Relaxed structures from a DFT study of the etch step (*NH)2(*O)Si(OH) + HF(g) + HF(g) → (*NH)(*O)SiF(OH) + *NH2 + HF(g) (HF breaking the Si-N back bond, with a second HF as the proton's relay) on amorphous Si2N2O with 1.7 NH2, 3.4 OH and 3.4 NH per nm²

They can include metastable forms, forms that only their symmetry keeps from distorting, and reference structures, such as a clean host or a free molecule. Many lattices were held, and may come from another functional. Learned potentials proposed many of the starting structures, and made any amorphous part.

A slab (24 H, 38 N, 18 O and 35 Si atoms), relaxed in r2SCAN+rVV10 with the first 43 atoms held:
115
Lattice="10.922 0 0 0.0679 10.7905 0 0 0 27.5" pbc="T T F"
H 0.708 9.594 6
H 10.115 7.177 6.79
N 0.896 10.101 6.853
H 7.609 5.787 6.981
H 4.85 7.588 7.139
H 3.106 3.447 7.18
H 0.412 4.178 7.151
H 6.426 8.573 7.28
H 3.903 5.499 7.486
H 7.761 3.693 7.649
O 9.733 1.228 7.785
H 4.053 0.94 7.923
N 7.094 8.241 7.956
Si 10.594 10.637 7.956
N 2.712 3.195 8.079
Si 4.576 6.609 8.206
Si 7.427 6.565 8.23
Si 10.137 7.73 8.165
N 9.49 9.339 8.226
N 7.232 0.273 8.261
Si 1.631 9.395 8.302
H 3.095 9.39 8.338
N 7.762 3.069 8.437
Si 1.142 3.917 8.402
H 6.286 0.528 8.525
Si 8.35 1.501 8.583
N 0.922 7.84 8.628
Si 3.59 1.934 8.909
Si 7.85 9.495 8.861
N 6.018 6.035 9.082
N 8.939 6.819 9.06
N 0.775 10.541 9.269
N 3.588 7.161 9.469
O 0.424 2.97 9.571
N 1.164 5.246 9.554
Si 1.85 6.815 9.665
O 4.874 2.335 9.835
O 2.588 1.441 10.069
Si 8.107 3.356 10.133
N 8.503 1.684 10.305
N 9.365 4.446 10.44
Si 9.002 6.091 10.548
Si 0.161 4.258 10.594
Si 1.458 0.44 10.607
N 7.651 9.657 10.614
Si 6.162 5.466 10.729
N 6.687 3.828 10.955
Si 3.834 7.177 11.188
Si 7.764 0.537 11.253
Si 5.567 2.565 11.29
O 10.338 6.606 11.288
N 2.103 7.256 11.348
O 2.452 10.036 11.271
N 7.522 6.31 11.387
O 4.795 5.89 11.499
N 0.43 1.04 11.882
N 6.265 1.107 11.965
O 4.392 8.374 12.142
Si 1.806 8.781 12.066
N 0.135 9.107 12.067
O 4.596 3.361 12.3
N 0.419 4.017 12.322
Si 7.958 9.215 12.328
Si 10.423 7.641 12.548
N 8.799 10.732 12.534
Si 10.465 10.612 12.674
Si 0.83 2.415 12.865
Si 7.998 6.419 13.029
N 8.825 7.917 12.97
N 2.448 2.227 13.324
N 6.638 9.343 13.433
Si 5.925 0.188 13.457
Si 3.674 3.374 13.6
Si 10.743 5.073 13.705
N 8.98 5.156 13.749
N 0.361 6.741 13.699
N 2.308 8.68 13.718
Si 3.985 8.978 13.661
N 4.311 10.688 13.759
O 3.17 4.822 14.099
O 10.9 2.143 14.262
N 6.872 6.458 14.291
O 10.725 10.463 14.302
Si 3.241 1.129 14.415
O 6.61 1.037 14.688
Si 6.446 8.105 14.718
Si 1.373 7.671 14.773
N 4.357 2.428 14.887
O 6.726 3.764 14.905
Si 7.711 5.059 14.979
N 4.772 8.21 14.95
Si 0.329 0.87 15.227
N 0.599 4.572 15.152
Si 6.005 2.378 15.387
H 4.246 7.459 15.395
N 2.013 0.673 15.517
H 0.327 3.678 15.533
Si 2.239 5.009 15.461
H 10.784 9.095 15.505
N 2.346 6.675 15.78
O 0.492 8.472 15.895
O 7.344 8.529 16.02
H 2.282 10.74 16.2
H 3.34 3.369 16.419
H 7.739 7.785 16.49
H 9.543 0.856 16.648
N 8.287 5.255 16.566
O 10.501 0.954 16.657
O 2.812 4.135 16.706
H 9.251 5.546 16.679
H 2.205 6.916 16.756
N 6.297 2.213 17.061
H 8.052 4.548 17.249
H 6.245 1.281 17.45
H 5.887 2.877 17.703

A slab (2 F, 26 H, 38 N, 18 O and 35 Si atoms), relaxed in r2SCAN+rVV10 with the first 43 atoms held:
119
Lattice="10.922 0 0 0.0679 10.7905 0 0 0 27.5" pbc="T T F"
H 0.708 9.594 6
H 10.115 7.177 6.79
N 0.896 10.101 6.853
H 7.609 5.787 6.981
H 4.85 7.588 7.139
H 3.106 3.447 7.18
H 0.412 4.178 7.151
H 6.426 8.573 7.28
H 3.903 5.499 7.486
H 7.761 3.693 7.649
O 9.733 1.228 7.785
H 4.053 0.94 7.923
N 7.094 8.241 7.956
Si 10.594 10.637 7.956
N 2.712 3.195 8.079
Si 4.576 6.609 8.206
Si 7.427 6.565 8.23
Si 10.137 7.73 8.165
N 9.49 9.339 8.226
N 7.232 0.273 8.261
Si 1.631 9.395 8.302
H 3.095 9.39 8.338
N 7.762 3.069 8.437
Si 1.142 3.917 8.402
H 6.286 0.528 8.525
Si 8.35 1.501 8.583
N 0.922 7.84 8.628
Si 3.59 1.934 8.909
Si 7.85 9.495 8.861
N 6.018 6.035 9.082
N 8.939 6.819 9.06
N 0.775 10.541 9.269
N 3.588 7.161 9.469
O 0.424 2.97 9.571
N 1.164 5.246 9.554
Si 1.85 6.815 9.665
O 4.874 2.335 9.835
O 2.588 1.441 10.069
Si 8.107 3.356 10.133
N 8.503 1.684 10.305
N 9.365 4.446 10.44
Si 9.002 6.091 10.548
Si 0.161 4.258 10.594
Si 1.454 0.443 10.609
N 7.655 9.659 10.609
Si 6.161 5.465 10.728
N 6.687 3.828 10.957
Si 3.829 7.172 11.187
Si 7.77 0.539 11.258
Si 5.559 2.573 11.292
O 10.334 6.607 11.293
N 2.098 7.254 11.346
O 2.447 10.032 11.263
N 7.526 6.304 11.389
O 4.795 5.888 11.496
N 0.43 1.042 11.889
N 6.266 1.114 11.969
O 4.386 8.366 12.141
Si 1.797 8.781 12.06
N 0.127 9.107 12.074
O 4.585 3.38 12.291
N 0.411 4.022 12.329
Si 7.967 9.206 12.312
N 8.798 10.725 12.538
Si 10.426 7.637 12.557
Si 10.468 10.616 12.693
Si 0.825 2.42 12.877
Si 8.008 6.413 13.027
N 8.825 7.912 12.978
N 2.447 2.239 13.321
Si 5.909 0.156 13.424
N 6.627 9.318 13.391
Si 3.677 3.376 13.608
Si 10.758 5.069 13.736
N 0.364 6.737 13.706
N 2.297 8.681 13.708
Si 3.968 8.972 13.653
N 4.301 10.674 13.723
N 8.983 5.164 13.801
O 3.209 4.821 14.151
N 6.825 6.431 14.244
O 10.896 2.154 14.272
O 10.725 10.478 14.315
Si 3.24 1.12 14.391
O 6.614 0.936 14.706
Si 6.427 8.083 14.667
N 4.399 2.387 14.827
O 6.835 3.654 14.828
Si 1.367 7.684 14.776
Si 7.652 5.057 14.947
N 4.768 8.218 14.949
N 0.637 4.563 15.168
Si 0.33 0.888 15.255
Si 6.018 2.33 15.292
H 4.234 7.483 15.415
N 2.025 0.647 15.481
Si 2.259 5.034 15.5
H 10.793 9.126 15.508
H 0.347 3.693 15.588
N 2.363 6.713 15.774
O 0.489 8.487 15.893
O 7.403 8.396 15.951
H 7.633 9.319 16.095
H 2.299 10.75 16.198
N 7.862 5.322 16.649
O 10.545 0.944 16.685
H 2.196 6.945 16.749
O 2.763 4.199 16.792
H 9.81 1.563 16.895
H 8.213 6.251 16.873
N 6.317 2.217 17.029
H 3.674 4.381 17.069
H 8.42 4.6 17.114
H 7.601 2.4 17.199
H 6.496 5.148 17.162
F 8.689 2.668 17.273
H 6.025 1.337 17.442
F 5.522 4.908 17.442
H 5.865 2.985 17.533

A slab (24 H, 38 N, 18 O and 35 Si atoms), relaxed in r2SCAN+rVV10 with the first 43 atoms held:
115
Lattice="10.922 0 0 0.0679 10.7905 0 0 0 27.5" pbc="T T F"
H 0.708 9.594 6
H 10.115 7.177 6.79
N 0.896 10.101 6.853
H 7.609 5.787 6.981
H 4.85 7.588 7.139
H 3.106 3.447 7.18
H 0.412 4.178 7.151
H 6.426 8.573 7.28
H 3.903 5.499 7.486
H 7.761 3.693 7.649
O 9.733 1.228 7.785
H 4.053 0.94 7.923
N 7.094 8.241 7.956
Si 10.594 10.637 7.956
N 2.712 3.195 8.079
Si 4.576 6.609 8.206
Si 7.427 6.565 8.23
Si 10.137 7.73 8.165
N 9.49 9.339 8.226
N 7.232 0.273 8.261
Si 1.631 9.395 8.302
H 3.095 9.39 8.338
N 7.762 3.069 8.437
Si 1.142 3.917 8.402
H 6.286 0.528 8.525
Si 8.35 1.501 8.583
N 0.922 7.84 8.628
Si 3.59 1.934 8.909
Si 7.85 9.495 8.861
N 6.018 6.035 9.082
N 8.939 6.819 9.06
N 0.775 10.541 9.269
N 3.588 7.161 9.469
O 0.424 2.97 9.571
N 1.164 5.246 9.554
Si 1.85 6.815 9.665
O 4.874 2.335 9.835
O 2.588 1.441 10.069
Si 8.107 3.356 10.133
N 8.503 1.684 10.305
N 9.365 4.446 10.44
Si 9.002 6.091 10.548
Si 0.161 4.258 10.594
Si 1.458 0.439 10.608
N 7.653 9.661 10.611
Si 6.163 5.466 10.729
N 6.687 3.828 10.954
Si 3.831 7.172 11.188
Si 7.768 0.539 11.258
Si 5.567 2.568 11.289
O 10.336 6.609 11.291
N 2.1 7.253 11.347
O 2.45 10.032 11.269
N 7.523 6.31 11.39
O 4.795 5.887 11.498
N 0.433 1.04 11.887
N 6.268 1.113 11.973
O 4.389 8.368 12.141
Si 1.802 8.778 12.066
N 0.132 9.108 12.074
O 4.591 3.364 12.291
N 0.418 4.022 12.321
Si 7.959 9.209 12.316
N 8.797 10.728 12.538
Si 10.422 7.64 12.554
Si 10.466 10.613 12.682
Si 0.83 2.422 12.865
Si 8.006 6.413 13.033
N 8.823 7.916 12.972
N 2.448 2.236 13.33
Si 5.911 0.172 13.442
N 6.624 9.331 13.402
Si 3.683 3.373 13.6
Si 10.739 5.074 13.717
N 0.36 6.742 13.706
N 2.304 8.674 13.716
Si 3.977 8.973 13.656
N 4.298 10.681 13.737
N 8.979 5.155 13.761
O 3.196 4.823 14.109
O 10.896 2.148 14.258
N 6.864 6.455 14.287
O 10.717 10.47 14.313
Si 3.243 1.127 14.405
O 6.586 0.963 14.723
Si 6.437 8.096 14.691
O 6.813 3.684 14.793
Si 1.374 7.667 14.779
N 4.38 2.412 14.87
Si 7.68 5.055 14.979
N 4.77 8.217 14.952
N 0.621 4.562 15.143
Si 0.334 0.882 15.225
Si 6.035 2.367 15.359
H 4.242 7.471 15.405
N 2.017 0.667 15.509
Si 2.253 5.007 15.464
H 10.792 9.092 15.518
H 0.339 3.685 15.551
N 2.356 6.675 15.781
O 0.518 8.487 15.905
O 7.389 8.465 15.977
H 7.427 9.402 16.192
H 2.277 10.707 16.167
H 3.381 3.39 16.445
H 9.55 1.053 16.646
N 8.038 5.247 16.62
O 10.511 0.999 16.659
O 2.818 4.135 16.712
H 2.204 6.909 16.757
H 8.43 6.136 16.905
N 6.368 2.319 17.031
H 8.452 4.484 17.137
H 6.321 3.195 17.536
H 5.988 1.574 17.598
